orthorhombic PbCa$_2$(100) (No. 62), 14.7 Å film by DFT-HSE06 → electron affinity χ 2.30 eV
CsPbAs (R3m), (010) surface, 6.5 Å film by r2SCAN+rVV10 → surface energy σ 0.40 J m⁻²
orthorhombic Al$_6$Ir$_5$(001) (No. 71), 19.0 Å film by DFT-HSE06 (remark: doubtful: the k-mesh, or the interpolation on it, may be too coarse) → workfunction 4.83 eV
tetragonal RuPdCaGe$_2$ (No. 119), Cu$_{\mathrm{Pd}}$, 1 in 5 by rev-vdW-DF2 → electronic DOS in a window of about ±0.4 eV centered on the Fermi energy 0.461 states/eV per atom
monoclinic Nb$_2$AlLaO$_8$ (No. 3) by DFT-HSE06 → Nb–neighbour distance averaged over the 4 closest atoms 1.916 Å
monoclinic Sc$_2$NO(001) (No. 15), 11.1 Å film by DFT-r2SCAN → mean distance to the closest neighbouring atom 2.176 Å, separation of the film's two opposite outermost atomic planes 8.970 Å, minimum distance between any two atoms 2.124 Å
PdAsO4 (I41md), (110) surface, 4.6 Å film by DFT (LDA) → electronic DOS in a window of about ±0.2 eV centered on the Fermi energy 0.876 states/eV per atom
C15 TaV2 (Fd-3m), Ca substituting for Ta, 1 in 8 by DFT-PBEsol → electronic DOS in a window of about ±0.4 eV centered on the Fermi energy 1.358 states/eV per atom
orthorhombic Ta$_2$Si(100) (No. 62), 16.8 Å film by MS-PBEl → workfunction 3.58 eV
YPtZnAl2 (I4mm), neutral Al-on-Pt antisite, 25-atom cell by DFT-HSE06 → electronic DOS in a window of about ±0.4 eV centered on the Fermi energy 0.353 states/eV per atom
hcp Ca(0001) (No. 194), 16.0 Å film by optB86b-vdW → calculated E$_g$ 0.00 eV [experiment: bulk Ca (fcc, Fm-3m): band gap = 0 eV (a metal, no gap)]
trigonal Hf$_3$S$_4$Te$_2$ (No. 164), Te$_{\mathrm{Hf}}^{0}$ (3-fold site), 36-atom cell, from the pure elements by rVV10 → defect formation energy 4.05 eV
La3YRu4Pb4Si4 (Cm) by HSEsol → electronic DOS in a window of about ±0.4 eV centered on the Fermi energy 0.290 states/eV per atom, energy relative to the composition-weighted average of LaRuPbSi and YRuPbSi in their P21/m forms 5.269 meV per atom
trigonal Ag$_2$SrTe$_2$(11-20) (No. 164), 11.6 Å film by DFT-HSE06 → mean distance to the closest neighbouring atom 2.902 Å, separation of the film's two opposite outermost atomic planes 9.754 Å, minimum distance between any two atoms 2.757 Å
BaLaTe2 (R3m), Sr substituting for Ba, 1 in 7 by DFT (LDA) → electronic DOS in a window of about ±0.4 eV centered on the Fermi energy 0.537 states/eV per atom
tetragonal Au$_2$MgCa(110) (No. 123), 7.2 Å film by DFT-PBEsol (remark: doubtful) → electronic DOS in a window of about ±0.2 eV centered on the Fermi energy 0.596 states/eV per atom